Calculated properties

LAK on r2SCAN geometries predicts that an O atom (bonded to 3 In; to 4 In without the defect; 3.93 Å from the defect) at an O vacancy (charge +2; the missing O was bonded to 2 In and 1 Ga; nearest metals In at 2.0 Å, In at 2.2 Å, Ga at 2.3 Å, In at 3.6 Å and Zn at 3.8 Å) in amorphous In-Ga-Zn oxide (In:Ga:Zn = 10:1:1) (remark: such values missed their lab check; a learned potential made the glass; includes a lasting rearrangement of the glass) has a quadrupole coupling C_Q of ¹⁷O of 3.37 MHz. PBEsol on r2SCAN+rVV10 geometries gives free-standing TiO2 in the rutile structure (P42/mnm, (101) slab, thickness = 6 cation layers) (2×1 cell, with 1 × (O replaced by 2 F) on each face per 50 Å² cell) (remark: not checked against measurements) a surface energy (mean of both faces, relative to the crystal and free HF and H2O at 0 K) of 0.52 J/m2, an energy change from the bare film (per O replaced by 2 F, taking up HF and giving off H2O, negative if favorable) of -1.907 eV and a magnitude of the difference between its faces' vacuum levels of 0.01 eV.